Calculated properties

Calculations on the (11-20) surface of Ti4SbN2S (P-6m2) (7.9 Å film) with DFT-PBEsol yield a surface energy of 1.76 J m⁻².

With SOGGA, we obtain for a (10-10)-oriented surface of Zn4Sc3Si2 (P-62m) (slab thickness = 16.7 Å) (remark: doubtful: it includes the strain energy of another functional's geometry) a surface energy of 1.83 J m⁻².

With r2SCAN+SOC, we obtain for a (100)-oriented surface of MoV8 (I4/mmm) (slab thickness = 4.5 Å) (remark: doubtful: it includes the strain energy of another functional's geometry) a surface energy of 2.75 J m⁻².

With r2SCAN+D3(BJ)-ATM, we obtain for a (100)-oriented surface of AlZnNO (Pca2_1) (slab thickness = 8.2 Å) a surface energy of 1.87 J m⁻².

Calculations on a (110)-oriented surface of OsLaRb2O6 (Fm-3m) (slab thickness = 12.1 Å) with optB88-vdW (remark: doubtful: it includes the strain energy of another functional's geometry) yield a surface energy of 1.00 J m⁻².

With r2SCAN+SOC, we obtain for a (110)-oriented surface of SrBa2Cl6 (Immm) (slab thickness = 8.2 Å) a surface energy of 0.21 J m⁻².

Calculations on a (100)-oriented surface of Ti2PdGe2 (P4/mbm) (slab thickness = 12.8 Å) with DFT-PBEsol yield a surface energy of 1.95 J m⁻².

Calculations on a (10-10)-oriented surface of BiFr2F6 (P-3m1) (slab thickness = 11.4 Å) with DFT (r2SCAN) yield a surface energy of 0.17 J m⁻².